DFT results

We ran HSE06 on r2SCAN geometries on an O atom (neighbours Zn at 1.98 Å (which has 4 O), In at 2.19 Å (6 O), In at 2.23 Å (5 O), In at 2.24 Å (6 O); 2.63 Å from the defect) at an O vacancy holding one H (charge +1; as H on metal; the missing O was bonded to 2 In and 2 Zn; nearest metals Zn at 1.9 Å, In at 2.0 Å, In at 2.4 Å, Zn at 2.5 Å and Zn at 3.8 Å) in InGaZnO4 in the amorphous phase (remark: such values missed their lab check; a learned potential made the glass) and found that its quadrupole coupling C_Q of ¹⁷O is -1.65 MHz and its field-gradient asymmetry η is 0.71.
We ran r2SCAN+rVV10 on the reaction Mg-O + H2O → Mg-OH + H-O of one molecule with one Mg-O bond in MgAl2O4 glass (at a representative 2.2 Å Mg–O bond, with the attacked Mg coordinated by 5 O, and the leaving O by 2 Al and 2 Mg at 90°, 95° and 106° to that bond) (remark: not checked against measurements; a learned potential made the glass; other bonds change too; the search is unsure in glasses with a metal) and found that its energy of the molecule beside the bond before it reacts (relative to the free gas and the empty glass) is 0.84 eV.
When a Cl atom (bonded to Ta; one of 2 alike) of intact adsorbed TaCl5 on Ru(0001) slab with an ordered (2×2) overlayer of O adatoms in threefold hcp positions (¼ monolayer) (coverage = 0.99/nm2) is calculated with RPBE ΔSCF on r2SCAN+rVV10 geometries (remark: its lab check passed, but had no case like this), the core-level Cl 2p3/2 binding energy (from the Fermi level, calibrated to one measured line) is 197.97 eV.
We ran RPBE//rev-vdW-DF2 on the reaction Rh(Me-amd)(CO)2(g) → Rh(s) + 1/2 CH3NC(CH3)NCH2(g) + HCN(g) + 2 CO(g) + CH4(g) (Me-amd: N,N'-dimethylacetamidinate) (remark: this method missed its lab check, putting depositions too far uphill) and found that its electronic reaction energy is 2.21 eV, its reaction free energy with each gas at 1 bar (200 °C) is -0.45 eV, its reaction free energy with each gas at 1 bar (300 °C) is -0.95 eV and its reaction free energy with each gas at 1 bar (400 °C) is -1.43 eV.
We ran rev-vdW-DF2 on a pseudomorphic Au overlayer on W(110) (remark: the same calculation in r2SCAN+rVV10 missed its lab check on wetting) and found that its energy per atom to add monolayer 1 from the unstrained bulk metal (negative if it wets) is -0.61 eV, its energy per atom to add monolayer 2 from the unstrained bulk metal is -0.07 eV, its energy per atom to add monolayer 3 from the unstrained bulk metal is 0.04 eV, its change in surface energy from the first monolayer, against the bulk metal is -1.37 J/m², its binding energy per atom of the first monolayer against free atoms (positive if bound) is 3.98 eV and its energy per atom to bury the first monolayer under the substrate's top layer is 1.63 eV.
When wz-AlN with a cation-site Sc concentration of 4.17% (no applied stress, one SQS realization with cell contents Al46Sc2N48, uniformly poled (one domain)) is calculated with HSE06, the piezoelectric constant d33 is 6.2 pm/V, the piezoelectric constant d31 is -2.5 pm/V, the piezoelectric constant d15 is -2.7 pm/V and the piezoelectric constant d33,f of a clamped film (along c) is 4.58 pm/V.
We ran optB88-vdW//r2SCAN+rVV10 on the reaction [C4H9S]* + Mo(PhEt)2 → [C4H9S]Mo(PhEt)* + PhEt (Mo(PhEt)2 = bis(ethylbenzene)molybdenum) at a full inhibitor layer of butanethiol (bound by BuSH → C4H9S* + ½ H2; 5.9 per nm²) on clean Mo(110) (1.54 nm² surface unit cell) (remark: not checked against measurements; a structure isn't fully relaxed; from a constrained structure, not a true saddle; its electronic state is in doubt) and found that its transition-state energy (relative to the separated reactants) is 7.52 eV.
We ran scalar-relativistic CCSD(T) on an isolated neutral Cu–Hg atom pair (head-on impact, CM-frame energies, lowest electronic state obtained) (remark: not checked against measurements) and found that its distance of closest approach (at 1 eV) is 2.051 Å, its distance of closest approach (at 3 eV) is 1.883 Å, its distance of closest approach (at 10 eV) is 1.650 Å, its distance of closest approach (at 30 eV) is 1.413 Å, its distance of closest approach (at 100 eV) is 1.143 Å and its distance of closest approach (at 300 eV) is 0.898 Å.
We ran ωB97X-D3(BJ) on gaseous ZrClI (name: chloroiodozirconium) and found that its zero-point energy is 0.041 eV.
We ran PBEsol on HSE06 geometries on Ti on Si's site next to a vacancy of N in β-Si3N4 (space group P63/m) (charge -3, spin 1, on the N site with 3 Si at a mean 1.74 Å, about Cs symmetry, nucleus: Si with 4 N at 1.65 to 1.76 Å, 3.31 Å from the atom with the most spin, mean of 2 alike) (remark: the ground state is unsure; the isotropic part lacks core polarization) and found that its isotropic ²⁹Si hyperfine coupling a is -27.2 MHz and its axial ²⁹Si hyperfine coupling b (A∥ = a + 2b) is -1.01 MHz.
We ran transition-state theory on HSE06-D3(BJ)//r2SCAN+rVV10 on the reaction O-H* + MoOCl4 → O-MoCl4(OH)* (addition across a double bond) on α-cristobalite SiO2(101) with 4.9 single silanols per nm² (1.63 nm² cell) (remark: not checked against measurements; a higher saddle may lie on the way) and found that its log10 of the rate constant of crossing the barrier in s⁻¹ (from the adsorbed state, 300 °C) is 2.6 and its log10 of the rate constant of crossing the barrier in s⁻¹ (from the adsorbed state, 400 °C) is 4.1.
When an In atom (bonded to 6 O; to 5 O without the defect; 3.49 Å from the defect) at interstitial H (charge -1; as a hydroxyl; nearest metals Zn at 2.3 Å, In at 2.5 Å, In at 2.6 Å, In at 2.6 Å and In at 2.8 Å) in amorphous multicomponent oxide with In, Ga and Zn cations in a mole ratio of 4:1:1 is calculated with LAK on r2SCAN geometries (remark: such values missed their lab check, which had only other elements; a learned potential made the glass; it may ionize in a larger cell; metals trap two of the electrons, and in HSE06 such forms are almost never as stable as charge +1), the quadrupole coupling C_Q of ¹¹⁵In is 270 MHz.
When SrTiO3 perovskite ((111) film at +0.5% biaxial strain, space group Cc, pseudocubic axes a ≤ b ≤ c) is calculated with r2SCAN+rVV10 (remark: not checked against measurements; its symmetry isn't settled), the lattice constant a is 3.904 Å, the lattice constant b is 3.907 Å, the lattice constant c is 3.907 Å, the volume per formula unit is 59.60 Å³, the mean bond angle at the anions that join octahedra is 173.3 degrees and the largest deviation of a cell angle from 90° is 0.3 degrees.
We ran rev-vdW-DF2 on the breakup of surface-bound SiBr3 into surface-bound SiBr2 and Br fragments on (021)-oriented, Si-terminated C49 TiSi2 (crystal axes chosen so that a < c < b) (remark: the saddle is mainly another motion than the bond's breaking) and found that its Si-Br distance in the transition state (breaking bond) is 2.34 Å, its magnitude of the transition state's imaginary frequency (rigid slab) is 12 cm-1, its net Bader charge on the adsorbate in the transition state is -0.54 e and its zero-point correction to the forward barrier is -0.02 eV.
We ran r2SCAN on substitutional B in cubic diamond (carbon) (uncharged, spin magnetic moment 1 μB) (remark: rough, as its electronic state depends on the k-points; the force constants are rough; sensitive to a small gap between the defect's levels) and found that its on-site force constant of B (softest direction) is 32.9 eV/Å², its on-site force constant of B (intermediate direction) is 37.8 eV/Å² and its on-site force constant of B (stiffest direction) is 37.8 eV/Å².
When a Ga atom (bonded to 4 O at 1.84 to 1.91 Å; 3.1 Å into the amorphous In3GaZn2O8 from the interface) in a stack of all-amorphous Al2O3-on-In3GaZn2O8 stack is calculated with HSE06 (remark: one small model of the interface), the intrinsic-atomic-orbital (IAO) charge of Ga (ground state) is 1.06 e.
We ran r2SCAN on monoclinic (P21/c) Hf0.5Zr0.5O2 with Ce on 6.25% of the cation sites (clamped to the polar phase's (111) plane at +1% biaxial strain, in its own lowest orientation, one quasi-random Hf15Zr15Ce2O64 cell) (remark: not checked against measurements) and found that its mean static permittivity (at fixed strain) is 21.3, its static permittivity normal to the film (at fixed strain, with its long axis at about 55° to the film's normal, its twofold axis at about 55° to the film's normal and the normal within its obtuse angle) is 22.6, its mean optical permittivity is 5.01, its lowest principal static permittivity (at fixed strain) is 18.6, its middle principal static permittivity (at fixed strain) is 22.0 and its highest principal static permittivity (at fixed strain) is 23.2.
When gaseous SnEt3 (name: triethyltin) is calculated with ωB97M-V without VV10//ωB97X-D3(BJ), the dipole moment is 0.35 D.
When an In atom (bonded to 5 O; 3.81 Å from the defect) at an O vacancy holding one H (charge +1; as H on metal; the missing O was bonded to 1 Ga and 2 Zn; nearest metals Ga at 1.9 Å, Zn at 2.0 Å, Zn at 2.8 Å, Zn at 3.0 Å and Zn at 3.3 Å) in amorphous multicomponent oxide with In, Ga and Zn cations in a mole ratio of 2:1:1 is calculated with r2SCAN (remark: such values missed their lab check, which had only other elements; a learned potential made the glass), the quadrupole coupling C_Q of ¹¹⁵In is 287 MHz and the field-gradient asymmetry η is 0.73.
When CsCl-type MgPd (space group Pm-3m) (r2SCAN structure) is calculated with PBEsol + Boltzmann transport with a constant mean free path (remark: not checked against measurements; the lattice has imaginary phonons at 295 K in one or more functionals), the transverse orbital magnetoresistance Δρ/ρ (averaged over three axes, with field times mean free path at 100 T nm) is 1.8 %, the transverse orbital magnetoresistance Δρ/ρ (averaged over three axes, with field times mean free path at 1000 T nm) is 30 %, the longitudinal orbital magnetoresistance Δρ/ρ (averaged over three axes, with field times mean free path at 100 T nm) is 0.15 % and the longitudinal orbital magnetoresistance Δρ/ρ (averaged over three axes, with field times mean free path at 1000 T nm) is 1.7 %.
When a C dangling bond (backed by three Si) near the interface of SiO2 on the polar faces of 4H-SiC (0.8 Å into the 4H-SiC from interface 2, the C face, (000-1), of 4H-SiC against SiO2, total charge 0, reaction: C• + HF → C-F + H) is calculated with LC-ωPBE (remark: one path at one site in one model; not checked against measurements), the energy of the initial state relative to the neutral dangling bond alone and HF in the gas is 0.27 eV, the energy of the transition state relative to the neutral dangling bond alone and HF in the gas is 3.34 eV, the energy of the final state relative to the neutral dangling bond alone and HF in the gas is 2.15 eV and the reaction energy from separated reactants to separated products is 2.08 eV.
When a Ga atom (bonded to 4 O at 1.82 to 1.95 Å) in amorphous In-Ga-Zn oxide (In:Ga:Zn = 1:1:2) (defect-free, quenched sample 1) is calculated with LAK on r2SCAN geometries (remark: such values missed their lab check; a learned potential made the glass), the quadrupole coupling C_Q of ⁷¹Ga is -21.1 MHz.
When triclinic tungsten(VI) oxide (space group P-1) is calculated with rev-vdW-DF2 (remark: has imaginary modes), the energy of a P-421m structure above this one is 0.006 eV/atom and the energy of a Pbcn structure above this one is 0.001 eV/atom.
When an adlayer of CoCp on Co(0001) (0.85 nm² surface supercell) is calculated with RPBE//rev-vdW-DF2 (remark: not checked against measurements; lies above a mixture of thinner and denser layers in rev-vdW-DF2), the mean formation energy per adsorbate (2.4 per nm², against Co(s), CH4(g) and H2(g)) is 6.97 eV.
We ran optB88-vdW//rev-vdW-DF2 on the reaction Ir(C2H4)2(acac)* → Ir(C2H4)(acac)* + C2H4* on Ir(211) precovered with 4.4 Al per nm² (1.82 nm² cell, acac: acetylacetonate) (remark: the same calculation in rev-vdW-DF2 missed its lab check on clean surfaces' barriers; DFT didn't follow the whole path) and found that its energy of the transition state relative to the gas-phase reactant is -2.98 eV.
We ran PBEsol on interstitial S in 4H-SiC (space group P63mc) (in the lowest form on its migration path) (remark: a rival form or path lies close; not checked against measurements) and found that its relaxation volume (charge 0) is 17.5 Å³.
When the gas-phase dissociative ionization e⁻ + GeFBr → GeBr + F⁺ + 2 e⁻ is calculated with CCSD(T)//ωB97X-D3(BJ) (remark: not checked against measurements), the thermochemical threshold energy at 0 K is 22.70 eV.
When gaseous CoOBr2 (name: dibromooxocobalt) is calculated with CCSD(T)//ωB97X-D3(BJ) (remark: not checked against measurements; not a one-electron transition, so may not be a spectrum's first strong band), the anion vertical detachment energy is 5.15 eV.
We ran a collision-limit estimate on ωB97M(2)//PBE0-D3(BJ) on the gas-phase reaction Mn(dmae)2 → Mn(dmae) + dmae (dmae: 2-dimethylaminoethoxo) (remark: not checked against measurements; the functionals disagree widely) and found that its log10 of an upper bound on the high-pressure rate constant in s⁻¹ (200 °C) is -26.2, its log10 of an upper bound on the high-pressure rate constant in s⁻¹ (300 °C) is -18.0 and its log10 of an upper bound on the high-pressure rate constant in s⁻¹ (400 °C) is -12.1.
We ran rev-vdW-DF2 on adsorbed SiN(CH3)2 on Si-terminated tetragonal WSi2(112) and found that its net Bader charge on the adsorbate is -0.33 e, its work function change on adsorption (one adsorbate per 1.24 nm²) is -0.63 eV and its highest harmonic wavenumber of the adsorbate is 3018 cm-1.
When H⁺ bonded to N at the 180° (10-10) domain wall in wurtzite AlN (inversion domain boundary of zigzag IDB* type, charge state +1, wall area per defect 185 Å², wall advancing as a flat plane) is calculated with HSE06 on r2SCAN+rVV10 geometries (remark: not checked against measurements), the barrier for the same area of wall without the defect is 5.947 eV.
We ran RPBE ΔSCF on r2SCAN+rVV10 geometries on a Zr atom (bonded to 4 Br, and to 3 Cu of the surface) of intact adsorbed ZrBr4 on clean Cu(111) (coverage = 1.14/nm2) (remark: not checked against measurements; less sure for a transition metal in a compound) and found that its core-level Zr 3d5/2 binding-energy shift (relative to Zr bonded to 4 Br in gaseous ZrBr4, after adding the adsorbate-free surface's work function) is -3.49 eV.